{"compound": "InGa6P4Sb3", "space_group": "Cm", "method": "r²SCAN", "mean distance from P to its 4 nearest neighbours [Å]": 2.430}
{"compound": "SrPtCuZn intermetallic", "space_group": "R3m", "system": "neutral Sr self-interstitial, calculated in a cell of 32 atoms", "method": "r2SCAN+SOC", "density of states within about 0.4 eV of the Fermi level [states/eV per atom]": 0.374}
{"compound": "Zr3TiPt4Pd8", "space_group": "I4/mmm", "method": "r²SCAN", "density [g/cm³]": 12.85, "mean distance to the nearest neighbour [Å]": 2.776, "lattice constant a [Å]": 7.915, "lattice constant c [Å]": 8.056, "mean distance from Zr to its 12 nearest neighbours [Å]": 2.823, "mean distance from Ti to its 12 nearest neighbours [Å]": 2.790}
{"compound": "RbMnO4 (rubidium manganese oxide)", "space_group": "Pnma", "method": "r2SCAN+rVV10", "formation energy [eV/atom]": -1.6}